rev-vdW-DF2 run on PtSn2S3Se3 in P3m1 finished: volume = 22.9 Å³ per atom